{"compound": "Pt5Te6 (platinum telluride)", "space_group": "R-3m", "method": "r²SCAN+D4", "volume [Å^3/atom]": 23.6}